DFT results

| compound | space group | system | theory | result |
|---|---|---|---|---|
| LaScAl₂ intermetallic | P4/mmm, no. 123 | (110) facet, 5.0-Å-thick slab | r²SCAN+SOC | surface energy per unit area 1.05 J/m2 |
| IrAu₈ intermetallic | I4/mmm, no. 139 | (110) facet, 12.2-Å-thick slab | r²SCAN+SOC | calculated Eg 0.00 eV |
| magnesium hafnium oxide (Mg₂HfO₄) | C2/m, no. 12 | (100) facet, 15.8-Å-thick slab | HSE06 | calculated Eg 5.58 eV |
| Ag₄Al₃ intermetallic | Fmmm, no. 69 | - | r2SCAN | V/N 16.3 A^3/atom |